HSE06 run on CsBe₂I₅ (space group C2), neutral Vac_I (site 2 of 3), 32-atom cell, from the pure elements (remark: doubtful: it includes the strain energy of another functional's geometry) finished: ΔEf = 3.28 eV
PET-OMAD-S (machine-learned potential) run on Cd4HgZnTe6 (space group Cm), neutral H interstitial, 36-atom cell, from the pure elements finished: ΔEf = 0.92 eV
LDA run on Y₂Pt₄InGa₃ (space group P-4m2), neutral Vac_Pt (site 3 of 3), 30-atom cell, from the pure elements (remark: doubtful: it includes the strain energy of another functional's geometry) finished: ΔEf = 1.91 eV
optB86b-vdW run on Sc₃InAl₃N₇ (space group Cm), neutral Oᵢ, 42-atom cell, from the pure elements (remark: doubtful: it includes the strain energy of another functional's geometry) finished: ΔEf = -0.04 eV
r2SCAN run on Mg₃ZrIr₄ (space group P4/mmm), neutral Mg_Ir, 32-atom cell, from the pure elements finished: ΔEf = 0.75 eV
optB88-vdW run on Ba₂Ag₄InSn₃ (space group P-4m2), neutral Vac_Ag (site 2 of 3), 30-atom cell, from the pure elements (remark: doubtful: it includes the strain energy of another functional's geometry) finished: ΔEf = 0.63 eV
SOGGA run on Y4As3Te (space group Pmmm), neutral Y vacancy (site 2 of 3), 32-atom cell, from the pure elements (remark: doubtful: it includes the strain energy of another functional's geometry) finished: ΔEf = 4.11 eV
PBEsol run on LiCoPO₄ (space group C2/c), neutral Vac_O (3-fold site), 42-atom cell, from the pure elements finished: ΔEf = 4.35 eV
HSE06 run on Ni₃Au₃InSn₅ (space group P3m1), neutral Vac_Au (site 1 of 3), 36-atom cell, from the pure elements (remark: doubtful: it includes the strain energy of another functional's geometry) finished: ΔEf = 1.23 eV
PBEsol run on RuS, neutral Vac_Ru in a sheet, 36-atom cell, Ru-rich finished: ΔEf = 0.94 eV
PBEsol run on Hf3Ti2C5 (space group Immm), neutral Hf vacancy (site 2 of 2), 30-atom cell, from the pure elements finished: ΔEf = 9.72 eV
BLYP run on ordered W₀.₅Mo₀.₅Ge₂ (space group Cmmm), neutral Vac_Mo, 36-atom cell, from the pure elements (remark: doubtful: it includes the strain energy of another functional's geometry) finished: ΔEf = 0.73 eV